compound, space group, functional, result
TlIn5S7, "P21/m, no. 11", r²SCAN, number of electrons in occupied 6s states per Tl atom 1.9; mean energy of the filled thallium 6s states measured from the valence band edge -4.22 eV; number of electrons in occupied 6p states per Tl atom 0.9; number of electrons in occupied 5s states per In atom 1.0; mean energy of the filled indium 5s states measured from the valence band edge -5.91 eV; number of electrons in occupied 5p states per In atom 1.5
La2Pt4Zn3Sn, "P-4m2, no. 115", r²SCAN, number of electrons in occupied 3d states per Zn atom 10; E_F-referenced center of mass of the occupied Zn 3d partial DOS -7.35 eV; number of electrons in occupied 5s states per Sn atom 1.5; E_F-referenced center of mass of the occupied Sn 5s partial DOS -7.88 eV; number of electrons in occupied 5p states per Sn atom 3.0; E_F-referenced center of mass of the occupied Sn 5p partial DOS -3.42 eV
Mg6IrPt5, "Cmmm, no. 65", r²SCAN, number of electrons in occupied 5d states per Ir atom 8.6; E_F-referenced center of mass of the occupied Ir 5d partial DOS -2.06 eV; number of electrons in occupied 5d states per Pt atom 9.4; E_F-referenced center of mass of the occupied Pt 5d partial DOS -3.23 eV
Sc6Cu5In, "Cmmm, no. 65", r²SCAN, number of electrons in occupied 3d states per Sc atom 1.9; E_F-referenced center of mass of the occupied Sc 3d partial DOS -1.87 eV; number of electrons in occupied 3d states per Cu atom 9.7; E_F-referenced center of mass of the occupied Cu 3d partial DOS -3.28 eV; number of electrons in occupied 5s states per In atom 1.3; E_F-referenced center of mass of the occupied In 5s partial DOS -6.15 eV